elementary step CCHCHCHC(C)CHC* → CCHC(C)CHCHCC* + H* on O-covered Ru(0001) with 3.9 preadsorbed O atoms per nm², supercell area of 1.02 nm²
functional: rev-vdW-DF2
C–H distance in the transition state, breaking bond: 1.65 Å
ν_imag of the transition state (magnitude, slab frozen): 1029 cm-1
net QTAIM charge on the adsorbate in the transition state: -1.38 e
ZPE difference between transition state and initial state: -0.22 eV